Computed values

At the HSE06 hybrid DFT level, C replacing O adjacent to Ba replacing Hf in m-HfO2 (charge +1, spin 1/2, on the O site with 3 Hf at a mean 2.08 Å, about C1 symmetry, nucleus: C with 2 O at 1.40 to 1.42 Å and 2 Hf at 2.37 to 2.46 Å, part of the defect and with the most spin) (remark: this charge is never the stable one) shows an A_iso(¹³C) of 109 MHz, an anisotropic ¹³C HFC A_aniso (A∥ = A_iso + 2A_aniso) of 68.4 MHz, an atomic spin population (Voronoi partitioning) of 0.628 electrons, a site-projected net spin of s character (PAW sphere) of 0.026 electrons and a spin-up minus spin-down p occupation in the atom's PAW sphere of 0.343 electrons.